Computed values

O_i near the interfaces of the HfO2/SiO2/Si(110) stack, 0.7 Å into the amorphous SiO2 from interface 3, the second interface of SiO2 with HfO2, bonded to 1 Hf + 1 O at charge 0, bonded to 3 Hf at charge -2; HISS (remark: one site in one model; one charge is only metastable; a lower state of another sort isn't counted; the defect moves or rebonds away from this site; its depth differs with its charge; the same calculation in HSE06 missed its lab check); transition level above valence band of Si (0/-2) -1.19 eV; transition level above valence band of Si (-1/-2) -1.36 eV
gas-phase dissociative ionization e⁻ + MoCl(NCMe)2 → MoCl(NCMe)⁺ + MeCN + 2 e⁻, NCMe: acetonitrile; ωB97M-V//ωB97X-D3(BJ) (remark: not checked against measurements); thermochemical threshold energy at 0 K 7.02 eV
OSG (SiCOH) with two methyl groups per three Si atoms (modeled as Si27C18O45H54), reaction Si-O + NH3 → Si-NH2 + H-O of one molecule with one Si-O bond, attack at Si bearing 3 O and 1 C, leaving O attached to 2 Si with a bond angle of 138°, at one 1.63 Å bond selected for a low-energy product; rev-vdW-DF2 on r2SCAN+rVV10 geometries (remark: not checked against measurements; the glass is a bond-switching model); energy of the molecule beside the bond before it reacts (relative to the free gas and the empty glass) 0.35 eV
6.25 cat% La-doped polar orthorhombic ZrO2 (Pca21) with charge-compensating vacancies on 1.56% of the oxygen sites and dopants sequentially filling neighboring cation layers perpendicular to the c axis, unclamped Zr30La2O63 supercell, homogeneous polarization inversion via centrosymmetric Pbcm, O shifting across the cation planes; r²SCAN (remark: not checked against measurements); switching barrier 120.1 meV per formula unit; energy of the reversed state relative to the start, with the dopants left in place 0.9 meV per formula unit; spontaneous polarization (half the charge switched along c) 62.8 μC/cm²
(2×2)-O_hcp/Ru(0001) at θ_O = 0.25, In atom (in CH3In; bonded to C, and to 3 Ru of the surface) of reacted InMe3 (split into CH3In (on Ru) and 2 × CH3 (on Ru)), adsorbed at an areal density of 0.99/nm²; PBEsol ΔSCF on r2SCAN+rVV10 geometries (remark: its lab check passed, but had no case like this; its calibration, in a metal, may not carry over; other products may be lower); core-level In 3d5/2 binding energy (from the Fermi level, calibrated to one measured line) 444.00 eV
the transition state for diffusion of O into the Si-terminated IrSi(011) surface, axes b < a < c, 1.3 O atoms/nm², between its most stable site on the surface and that up to 2.15 Å deep; rev-vdW-DF2; largest displacement of a host atom 0.92 Å; strain energy of the host lattice 2.36 eV
the gas-phase dissociative electron attachment e⁻ + RuCl4 → RuCl3⁻ + Cl; B2GP-PLYP-D3(BJ)//ωB97X-D3(BJ) (remark: not checked against measurements; a ground state's spin is unsure); thermochemical threshold energy at 0 K -1.04 eV
the reaction RhO2* → RhO* + O* on Rh(211); r2SCAN+rVV10//rev-vdW-DF2 (remark: this method puts whole depositions too far uphill; the slab's lower magnetic state isn't used); reaction energy (each species adsorbed separately) -0.24 eV
A-type La2O3, substitutional silicon on the lanthanum site, lowest-energy structure taken separately for each charge; HSE (remark: not checked against measurements); change in formation energy at a hydrostatic volume change of -1.5% (charge -1, Fermi level at the valence band top) 51 meV; change in formation energy at a hydrostatic volume change of +1.5% (charge -1, Fermi level at the valence band top) -74 meV; change in formation energy at -2% biaxial strain in the (001) plane (charge -1, Fermi level at the valence band top) -49 meV; change in formation energy at +2% biaxial strain in the (001) plane (charge -1, Fermi level at the valence band top) -251 meV; change in formation energy at -1% strain under uniaxial stress along [100] in the most favourable orientation (charge -1, Fermi level at the valence band top) -49 meV; change in formation energy at +1% strain under uniaxial stress along [100] in the most favourable orientation (charge -1, Fermi level at the valence band top) -37 meV
zinc indium gallium oxide (ZnInGaO4) in R3m, substitutional silicon on the indium site, ordered approximant, net defect charge +1 e; HSE (remark: its small supercell probably lowers the symmetry); on-site force constant of Si (softest direction) 17.0 eV/Å²; on-site force constant of Si (intermediate direction) 20.5 eV/Å²; on-site force constant of Si (stiffest direction) 20.5 eV/Å²
vacant O site at the 180° domain wall lying in the (100) plane of the polar o-phase (Pca2₁) of HfO2, tetragonal mode preserved across the wall, polar layers in registry, charge state +2, defect at (0.25, 0.75, 0.25) in the nonpolar parent cell, 3-fold coordinated O site, one defect per 51 Å² of wall, wall motion with O remaining inside its cation tetrahedron; LDA on r2SCAN+rVV10 geometries (remark: not checked against measurements; depends on the cell's width); barrier for the same area of wall without the defect 0.316 eV
Cu native-oxide surrogate, Cu2O(100) with 5.6 bridging OH per square nanometer, reaction O-H* + Hf(OtBu)4 → O-Hf(OtBu)3* + tBuOH (Hf(OtBu)4 = tetrakis(tert-butoxo)hafnium), 10 Pa gas pressure, 1.43 nm² cell; transition-state theory on HSE06-D3(BJ)//r2SCAN+rVV10 (remark: r2SCAN+rVV10 missed its lab check on sticking probabilities; crowded by its periodic images; includes a rearrangement of the surface); Arrhenius activation energy of the reaction from the adsorbed state (250 °C) 0.25 eV; log10 of the rate constant of the reaction from the adsorbed state in s⁻¹ (250 °C) 10.9